First-principles data

N12 predicts that LaMn<sub>2</sub>SiN (100) (space group Cmcm, No. 63) (3.8 Å slab) (remark: not the ground state) has an electron work function of 3.05 eV.

hybrid DFT (HSE06) gives YMnAu<sub>4</sub> (110) (space group P4/mmm, No. 123) (7.5 Å slab) (remark: doubtful) a spin polarisation near the Fermi level of -27.34 %.

DFT (r2SCAN) predicts that ordered Sb<sub>2</sub>Se<sub>1.5</sub>Te<sub>1.5</sub> (010) (space group Immm, No. 71) (6.0 Å slab) has a surface formation energy of 0.14 J/m².

PBEsol+DMFT predicts that a free-standing 2D crystal of WMo<sub>2</sub>S<sub>6</sub> (space group Cm, No. 8) (1 layer thick) has a maximum long-time d-shell magnetic moment in the paramagnetic phase of 0.000 μ_B and a largest instantaneous d-shell magnetic moment of 1.722 μ_B.

DFT (r2SCAN) predicts that FePt<sub>3</sub>Ni<sub>4</sub> (010) (space group Immm, No. 71) (5.6 Å slab) has an average DOS within approximately ±0.2 eV of the Fermi level of 1.026 states/eV per atom and a largest local magnetic moment (spin contribution) of 3.532 μ_B.

hybrid DFT (HSE06) gives the point defect P<sub>O</sub> (site 4 of 4) in K<sub>6</sub>CuSi<sub>2</sub>O<sub>8</sub> (space group P-1, No. 2) (1/16 substitution) (remark: doubtful: two programs disagree under PBEsol) a ΔE<sub>sub</sub> of 5.32 eV.

DFT (r2SCAN) predicts that the point defect Mo<sub>Mn</sub> in Sc<sub>2</sub>MnGe<sub>2</sub> (space group P4/mbm, No. 127) (1/6 substitution) (remark: not the ground state) has a ΔE<sub>sub</sub> of 0.45 eV.

DFT (PBEsol) predicts that the point defect Cr<sub>Si</sub> in wurtz-stannite Cu<sub>2</sub>HgSiS<sub>4</sub> (1/4 substitution) has a ΔE<sub>sub</sub> of 0.82 eV.

MS0 gives the neutral point defect Kr<sub>i</sub> in Sn<sub>2</sub>GeTe<sub>4</sub> (space group P-1, No. 2) (35-atom cell, chemical potentials of the pure elements) (remark: doubtful: it includes the strain energy of another functional's geometry) a ΔE<sub>f</sub> of 2.48 eV.

SCAN gives chalcopyrite MgSnSb<sub>2</sub> a m<sub>e</sub>* of 0.05 mₑ.

DFT (r2SCAN) gives Ti<sub>3</sub>Ta<sub>4</sub>SiC<sub>4</sub> (space group P3m1, No. 156) an a-axis lattice constant of 3.083 Å and a c lattice constant of 18.76 Å.

DFT (PBEsol) predicts that CsBr<sub>2</sub>F (space group P4/mmm, No. 123) (remark: doubtful) has a directional harmonic mean hole mass ⟨1/m<sub>h</sub>*⟩⁻¹ of 1.870 mₑ.

HSE12s gives the point defect Ni<sub>Ag</sub> in Ti<sub>3</sub>AgCu<sub>4</sub> (space group Pmm2, No. 25) (1/4 substitution) an average DOS within approximately ±0.4 eV of the Fermi level of 0.605 states/eV per atom.

DFT (r2SCAN) gives La8Pt5AuPb2 (space group Fmm2) an average DOS within approximately ±0.4 eV of the Fermi level of 0.668 states/eV per atom and an energy of mixing ΔE<sub>mix</sub> (reference states: La<sub>4</sub>Au<sub>3</sub>Pb and La<sub>4</sub>Pt<sub>3</sub>Pb, both in space group Pmm2) of 5.274 meV atom⁻¹.

hybrid DFT (HSE06) gives the point defect Cd<sub>Ga</sub> in ScRu<sub>2</sub>Ga<sub>2</sub> (space group P4/mbm, No. 127) (1/12 substitution) an average DOS within approximately ±0.4 eV of the Fermi level of 0.291 states/eV per atom.

r2SCAN-L predicts that Au substituting for Ni in ScNi2Al3 (space group P63/mmc) (1 in 16) has an average DOS within approximately ±0.4 eV of the Fermi level of 0.429 states/eV per atom.